{"compound": "OH- and NH-terminated β-Si3N4(0001) (6.0 OH/nm², 6.0 NH/nm²)", "system": "bis(cyclopentadienyl)dihydridomolybdenum adsorbed, 1.50 nm² surface unit cell", "method": "ωB97M-V//r²SCAN+rVV10", "remark": "not checked against measurements; the slab has a lower form", "E_ads of the molecule (negative = bound) [eV]": -0.96}
{"compound": "hydroxylated α-cristobalite SiO2(101) (single silanols, 4.9 OH/nm²)", "system": "Sn atom (in C6H18N3Sn; bonded to 3 N, and to O of the surface) of the adsorbed product of the step O-H* + Sn(NMe2)4 → O-Sn(NMe2)3* + HNMe2, adsorption density 0.61 nm⁻²", "method": "r²SCAN ΔSCF on r²SCAN+rVV10 geometries", "remark": "not checked against measurements; the product may have lower forms", "core-level Sn 3d5/2 binding-energy shift (relative to Sn bonded to 4 N in gaseous Sn(NMe2)4) [eV]": 1.34, "initial-state part of the Sn 3d5/2 shift (relative to Sn bonded to 4 N in gaseous Sn(NMe2)4) [eV]": 1.78, "final-state (screening) part of the Sn 3d5/2 shift (relative to Sn bonded to 4 N in gaseous Sn(NMe2)4) [eV]": -0.44}
{"compound": "tellurium-alloyed rutile TiO2 containing 4 Te in place of Ti per 8 formula units", "system": "one SQS supercell relaxed to zero stress, P1 symmetry", "method": "HSE06 on r²SCAN+rVV10 geometries", "remark": "not checked against measurements; functionals give different forms of the rutile cell", "calculated band gap Eg [eV]": 3.36}
{"compound": "gas-phase dissociative ionization e⁻ + Nb(NtBu)F3 → NbF3⁺ + NtBu + 2 e⁻", "method": "PBE0-D3(BJ)//ωB97X-D3(BJ)", "remark": "not checked against measurements", "0 K thermochemical limit for the reaction [eV]": 13.86}